Calculated properties

## S1 Si1 Te1 [P2_1/c]
DFT (LDA) results
remark: doubtful: it includes the strain energy of another functional's geometry
heat of formation: -0.32 eV atom⁻¹

## Ir2 Ti1 [Cmmm], (100) surface plane, 5.8 Å thick
DFT-PBEsol results
E_surf: 3.32 J/m2